Simulation summary

compound; symmetry; system; method; remark; result
RhAl; Pm-3m; free-standing 0.57 nm diameter [111] nanowire, 10 atoms per repeat, as Al5Rh5; RPBE on rescaled r2SCAN geometries; "this method missed its lab check on elements' work functions; counted from a Fermi level inside its gap"; work function 4.34 eV
adsorbed layer of CH3O on Al-terminated RuAl(100); -; slab cell with a surface area of 1.07 nm²; rev-vdW-DF2; "the surface itself rearranges; at best metastable in rev-vdW-DF2; a forced packing, past saturation; may be far too high, as forms that rebuild the surface were set aside"; "electron work function at a surface coverage of 14.0 nm⁻² 3.26 eV; average QTAIM (Bader) charge per adsorbate at 14.0 nm⁻² -0.86 e; electron work function at a surface coverage of 14.9 nm⁻² 3.19 eV; average QTAIM (Bader) charge per adsorbate at 14.9 nm⁻² -0.86 e"
O/Ru(10-10) with 8.7 O atoms nm⁻² adsorbed on the originally clean surface; -; 0.92 nm² slab cell; r2SCAN+rVV10; "r2SCAN+rVV10's magnetism here may be an artefact; this method missed its lab check on level shifts"; "work function Φ 6.19 eV; work function change relative to the unmodified surface 1.33 eV"
cubic Rh; Fm-3m; free-standing wire, 0.63 nm across and running along [110],, 6 atoms in one repeat length; PBEsol on rescaled r2SCAN geometries; this method missed its lab check on elements' work functions; work function 4.83 eV